Calculated properties

Ge-O bond breaking by H3PO4(aq) in GeO2 modeled as a Ge(OGeH3)(OH)2-OGeH3 cluster, 3 extra explicit H2O, [etchant] = 1 M, associative pathway; ωB97M-V/SMD//B3LYP-D4 (remark: this method missed its lab check; the change with temperature is unreliable); Gibbs energy barrier at 80 °C (largest rise from the reactants or any minimum reached first): 42.7 kJ/mol; log10 of the Eyring rate per bond in s⁻¹ (80 °C, 1 mol/L of etchant): 6.5; Gibbs energy barrier at 160 °C (largest rise from the reactants or any minimum reached first): 61.0 kJ/mol; log10 of the Eyring rate per bond in s⁻¹ (160 °C, 1 mol/L of etchant): 5.6
Si–F bond cleavage in Si(OH)3-F by OH⁻ in aqueous solution, associative path, 1 extra explicit water, 1 M etchant; ωB97M-V/SMD//B3LYP-D4 (remark: this method missed its lab check; the change with temperature is unreliable; with so few waters the barrier may be far off); Gibbs energy barrier at 80 °C (largest rise from the reactants or any minimum reached first): 46.7 kJ/mol; log10 of the Eyring rate per bond in s⁻¹ (80 °C, 1 mol/L of etchant): 6.0
the aqueous oxidation of the Si-H bond of Si(GeH3)3-H (a cluster model of SiGe) by ClO⁻, 3 further explicit waters, etchant at 1 mol/L, multistep oxidation; ωB97M-V/SMD//B3LYP-D4 (remark: this method missed its lab check; the change with temperature is unreliable; only the oxidant's O transfer was searched, and its Cl transfer may be much faster); Gibbs energy barrier at 80 °C (largest rise from the reactants or any minimum reached first): 110.4 kJ/mol; log10 of the Eyring rate per bond in s⁻¹ (80 °C, 1 mol/L of etchant): -3.5
cleavage of the Si-N bond in SiH(OH)2-NHSiH3 (Si3N4 cluster model) by aqueous HF in the presence of HCl, 3 extra explicit H2O, [preassociated etchant] = 1 M, associative mechanism; ωB97M-V/SMD//B3LYP-D4 (remark: this method missed its lab check; the change with temperature is unreliable; ωB97M-V's Si-N barriers are far below those from measured etch rates); Gibbs energy barrier at 80 °C (largest rise from the reactants or any minimum reached first): 32.4 kJ/mol; log10 of the Eyring rate per bond in s⁻¹ (80 °C, 1 mol/L of preassociated etchant): 8.1
splitting of the silicon model compound Si(SiH3)F2-SiH3 at the Si-Si bond by the OH⁻ anion in water, no additional explicit waters, 1 M etchant, associative pathway; ωB97M-V/SMD//B3LYP-D4 (remark: this method missed its lab check; the change with temperature is unreliable; with so few waters the barrier may be far off); Gibbs energy barrier at 80 °C (largest rise from the reactants or any minimum reached first): 34.2 kJ/mol; log10 of the Eyring rate per bond in s⁻¹ (80 °C, 1 mol/L of etchant): 7.8
Ge–O bond cleavage in Ge(OH)3-OGe(OH)3 (a cluster model of GeO2) by HF2⁻ in aqueous solution, 4 extra explicit H2O, [etchant] = 1 M, associative pathway; ωB97M-V/SMD//B3LYP-D4 (remark: this method missed its lab check; the change with temperature is unreliable); Gibbs energy barrier at 80 °C (largest rise from the reactants or any minimum reached first): 36.4 kJ/mol; log10 of the Eyring rate per bond in s⁻¹ (80 °C, 1 mol/L of etchant): 7.5
the aqueous cleavage of the Si-N bond of Si(OPO(OH)2)(OH)2-NHSiH3 (a cluster model of nitride in phosphoric acid) by HF with H3PO4, 3 further explicit waters, etchant at 1 mol/L, its parts already together, associative path; ωB97M-V/SMD//B3LYP-D4 (remark: this method missed its lab check; the change with temperature is unreliable; ωB97M-V's Si-N barriers are far below those from measured etch rates); Gibbs energy barrier at 80 °C (largest rise from the reactants or any minimum reached first, even off the path): 63.9 kJ/mol; log10 of the Eyring rate per bond in s⁻¹ (80 °C, 1 mol/L of preassociated etchant): 3.4; Gibbs energy barrier at 160 °C (largest rise from the reactants or any minimum reached first, even off the path): 64.4 kJ/mol; log10 of the Eyring rate per bond in s⁻¹ (160 °C, 1 mol/L of preassociated etchant): 5.2
NH3-mediated hydrolytic rupture of the Si-H bond in Si(OSiH3)2(SiH3)-H (aq), a cluster model of the native oxide on Si, 3 extra explicit H2O, [etchant] = 1 M, associative pathway; ωB97M-V/SMD//B3LYP-D4 (remark: this method missed its lab check; the change with temperature is unreliable); Gibbs energy barrier at 80 °C (largest rise from the reactants or any minimum reached first): 75.5 kJ/mol; log10 of the Eyring rate per bond in s⁻¹ (80 °C, 1 mol/L of etchant): 1.7
the aqueous cleavage of the Si-Ge bond of Si(GeH3)(OH)F-GeH3 (a cluster model of SiGe) by HF2⁻, 3 further explicit waters, etchant at 1 mol/L, associative path; ωB97M-V/SMD//B3LYP-D4 (remark: this method missed its lab check; the change with temperature is unreliable; the vibrations don't confirm a saddle; ωB97M-V's barriers for Ge and SiGe are far above those from measured etch rates); Gibbs energy barrier at 80 °C (largest rise from the reactants or any minimum reached first): 45.5 kJ/mol; log10 of the Eyring rate per bond in s⁻¹ (80 °C, 1 mol/L of etchant): 6.1
splitting of the silicon model compound SiF3-SiH3 at the Si-Si bond by the NH2O⁻ anion in water, 3 extra explicit H2O, [etchant] = 1 M, associative pathway; ωB97M-V/SMD//B3LYP-D4 (remark: this method missed its lab check; the change with temperature is unreliable); Gibbs energy barrier at 80 °C (largest rise from the reactants or any minimum reached first): 47.3 kJ/mol; log10 of the Eyring rate per bond in s⁻¹ (80 °C, 1 mol/L of etchant): 5.9
Si–Ge bond cleavage in Si(GeH3)(OH)2-GeH3 (a cluster model of SiGe) by HF2⁻ in aqueous solution, 2 extra explicit H2O, [etchant] = 1 M, associative pathway; ωB97M-V/SMD//B3LYP-D4 (remark: this method missed its lab check; the change with temperature is unreliable; ωB97M-V's barriers for Ge and SiGe are far above those from measured etch rates); Gibbs energy barrier at 80 °C (largest rise from the reactants or any minimum reached first): 56.7 kJ/mol; log10 of the Eyring rate per bond in s⁻¹ (80 °C, 1 mol/L of etchant): 4.5
cleavage of the Ti–N bond in Ti(OH)3-NHTi(OH)3 by HO2⁻ in aqueous solution, the O-O bond of the attacking HO2⁻ staying whole, Ti(OH)3-NHTi(OH)3 modelling oxidized Ti nitride surfaces, 3 additional explicit water molecules, 1 M etchant, pathway in which the metal first binds the incoming group; ωB97M-V/SMD//B3LYP-D4 (remark: this method missed its lab check; the change with temperature is unreliable; the metal has fewer neighbors than in many solids, so may react far more easily than its film; the metal may hold too few waters; ωB97M-V's barriers on metals are below measured ones; forms with a further bridge, which can be much lower, were left out); Gibbs energy barrier at 80 °C (largest rise from the reactants or any minimum reached first): 24.0 kJ/mol; log10 of the Eyring rate per bond in s⁻¹ (80 °C, 1 mol/L of etchant): 9.3
Si-N bond-breaking reaction in wet etching of silicon nitride by aqueous H3PO4 plus H3O⁺ (cluster model Si(NHSiH3)2(OH)-NHSiH3), 3 extra explicit H2O, [preassociated etchant] = 1 M, associative mechanism; ωB97M-V/SMD//B3LYP-D4 (remark: this method missed its lab check; the change with temperature is unreliable; ωB97M-V's Si-N barriers are far below those from measured etch rates); Gibbs energy barrier at 80 °C (largest rise from the reactants or any minimum reached first): 55.8 kJ/mol; log10 of the Eyring rate per bond in s⁻¹ (80 °C, 1 mol/L of preassociated etchant): 4.6; Gibbs energy barrier at 160 °C (largest rise from the reactants or any minimum reached first): 73.0 kJ/mol; log10 of the Eyring rate per bond in s⁻¹ (160 °C, 1 mol/L of preassociated etchant): 4.2
cleavage of the Hf-N linkage between Hf(NH2)3 and NHHf(NH2)3 by H3PO4 in aqueous solution (cluster model of a nitrogen-rich Hf nitride), 3 additional explicit water molecules, 1 M etchant, pathway in which the metal first binds the incoming group; ωB97M-V/SMD//B3LYP-D4 (remark: this method missed its lab check; the change with temperature is unreliable; the metal has fewer neighbors than in many solids, so may react far more easily than its film; the metal may hold too few waters; ωB97M-V's barriers on metals are below measured ones; forms with a further bridge, which can be much lower, were left out); Gibbs energy barrier at 80 °C (largest rise from the reactants or any minimum reached first, even off the path): 78.1 kJ/mol; log10 of the Eyring rate per bond in s⁻¹ (80 °C, 1 mol/L of etchant): 1.3; Gibbs energy barrier at 160 °C (largest rise from the reactants or any minimum reached first, even off the path): 80.3 kJ/mol; log10 of the Eyring rate per bond in s⁻¹ (160 °C, 1 mol/L of etchant): 3.3
Ge–Si bond cleavage in GeH2(SiH3)-SiH3 (a cluster model of SiGe) by HF2⁻ in aqueous solution, microsolvated by 2 additional H2O, c(etchant) = 1 mol/L, direct path without an adduct; ωB97M-V/SMD//B3LYP-D4 (remark: this method missed its lab check; the change with temperature is unreliable; ωB97M-V's barriers for Ge and SiGe are far above those from measured etch rates); Gibbs energy barrier at 80 °C (largest rise from the reactants or any minimum reached first): 163.5 kJ/mol; log10 of the Eyring rate per bond in s⁻¹ (80 °C, 1 mol/L of etchant): -11.3
the aqueous cleavage of the Si-O bond of SiF3-OTi(OH)3 (a cluster model of a silicate of Ti) by F⁻, 3 further explicit waters, etchant at 1 mol/L, associative path; ωB97M-V/SMD//B3LYP-D4 (remark: this method missed its lab check; the change with temperature is unreliable; the metal has fewer neighbors than in many solids, so may react far more easily than its film; the metal may hold too few waters; forms with a further bridge, which can be much lower, were left out); Gibbs energy barrier at 80 °C (largest rise from the reactants or any minimum reached first): 43.1 kJ/mol; log10 of the Eyring rate per bond in s⁻¹ (80 °C, 1 mol/L of etchant): 6.5